PBEsol run on HfPt2 (I4/mmm, no. 139), (100) face, d_slab = 8.6 Å finished: D(E) averaged from about 0.2 eV below to about 0.2 eV above EF = 0.468 states/eV per atom